Computed values

PbB2O4 in Ama2
functional: HSE06
calculated band-gap energy: 5.5 eV

fergusonite lutetium niobate in C2/c
functional: DD-RSH-CAM with spin-orbit coupling
calculated band-gap energy: 6.3 eV